DFT results

PBEsol ΔSCF on r2SCAN+rVV10 geometries gives a surface Hf atom (bonded to 5 F and 2 O, and to N of the adsorbate; 1.1 Å below the adsorbate-free surface's top heavy atom) beside intact adsorbed Zr(NMe2)4 on monoclinic HfO<sub>2</sub>(-111) fluorinated to 18.3 F atoms/nm² (coverage 0.76 per nm²) (remark: its lab check passed, but had no case like this; the surface is metastable, as it has a lower form; a bond of the surface opens; less sure for a transition metal in a compound) a XPS chemical shift of Hf 4f7/2 from the substrate component of 1.25 eV.